Simulation summary

Crystal	Symmetry	System	Theory	Remark	Result	lab value
MgCu3O4	Pm-3m	-	PBEsol+D3	-	N(E) within ~0.4 eV of EF 0.528 states/eV per atom	-
Mo2WNb	P4/mmm	-	DFT (r2SCAN)	-	N(E) within ~0.4 eV of EF 0.471 states/eV per atom	-
BiYO3	R-3	(0001) surface, 9.8 Å thick film	MACE-MPA-0 (machine-learned potential)	-	surface energy per unit area 0.71 J m⁻²	-
KGeH3	Pmn2_1	neutral missing H atom (site 2 of 2), 40-site supercell, all Δμ = 0 relative to the elemental phases	DFT (r2SCAN)	doubtful: it includes the strain energy of another functional's geometry	formation enthalpy 0.89 eV	-
Ni3N	P6_322	(11-20) surface, 6.8 Å thick film	DFT (PBEsol)	-	surface energy per unit area 2.12 J m⁻²	-
hexagonal WC	-	W-site Ti, 1 out of 18	DFT (PBEsol)	-	N(E) within ~0.4 eV of EF 0.258 states/eV per atom	-
Cs2TlVF6	-	(110) film, about 13 Å thick, with Br for the outermost F	DFT (PBEsol)	-	magnetic moment per atom 0.20 μ_B/atom	-
FeCr2Te4	C2/m	-	hybrid DFT (HSE06)	-	N(E) within ~0.4 eV of EF 0.256 states/eV per atom; electron spin polarization in an energy window around EF 19.52 %; largest single-site spin moment (m_max) 3.352 μ_B	-
IrV7	I4/mmm	neutral vanadium on the Ir site, 32-atom cell, V-rich growth conditions	hybrid DFT (HSE06)	doubtful: it includes the strain energy of another functional's geometry	formation enthalpy -0.05 eV	-
NiCu2AsS4	I-42m	-	MACE-MPA-0 (machine-learned potential)	-	ΔHf -0.20 eV/atom	-
TaVN	P3m1	-	DFT (PBEsol)	-	average volume per atom 11.8 Å³ per atom	-
InPt8	I4/mmm	(001) surface, 5.9 Å thick film	hybrid DFT (HSE06)	-	calculated Eg 0.00 eV	-
ThSe	Pm-3m	(110) surface, 10.2 Å film	HSEsol	-	calculated Eg 0.00 eV	bulk ThSe (Fm-3m): band gap 0 eV (a metal, no gap)
PtRhLa2P2	P-6m2	(11-20) surface, 8.3 Å thick film	hybrid DFT (HSE06)	-	calculated Eg 0.00 eV	-
In2MnZr6	P-62m	-	DFT (PBEsol)	-	ΔHf -0.26 eV/atom	-
Pb3NiY5	P6_3/mcm	neutral Y on the Pb site, supercell of 36 atoms	SG4	-	N(E) within ~0.4 eV of EF 0.826 states/eV per atom	-
Pt2Pd5Al	Pbam	neutral N interstitial, 32-atom cell	DFT (r2SCAN)	-	N(E) within ~0.4 eV of EF 0.851 states/eV per atom	-
Sn2AlMgSr	I-4m2	-	rVV10	-	N(E) within ~0.4 eV of EF 0.394 states/eV per atom	-
Zn4La2MgSi3	C222	Zn-site Li (site 1 of 3), 1 out of 12	r²SCAN+SOC	-	N(E) within ~0.4 eV of EF 0.255 states/eV per atom	-
ordered Hf0.5Zr0.5SeTe	P-3m1	-	DFT (LDA)	-	N(E) within ~0.4 eV of EF 0.241 states/eV per atom	-
Ti3TaNb2Hf2C8	P1	-	DFT (PBEsol)	-	ΔHf -0.86 eV/atom	-
SnS2	I-42d	Sb substituting for Sn, 1 in 10	DFT (r2SCAN)	-	length of lattice vector a 5.926 Å; c-axis lattice parameter 9.942 Å; mean distance between the dopant and its 4 nearest neighbours 2.510 Å; change in average atomic volume 1.056 %	-
AlGa2Hf2	Fdd2	-	DFT (r2SCAN)	-	N(E) within ~0.4 eV of EF 0.452 states/eV per atom	-
TlGeSbBr6	P312	(11-20) surface, 7.1 Å thick film	PET-OMat-S (machine-learned potential)	-	surface energy per unit area 0.07 J m⁻²	-